Simulation summary

r²SCAN+rVV10, harmonic predicts that Ba8P5H (I-4) (element: H) has a single-axis r.m.s. atomic displacement √⟨u²⟩ of H at T = 298 K (r2SCAN meta-GGA) of 0.418 angstrom.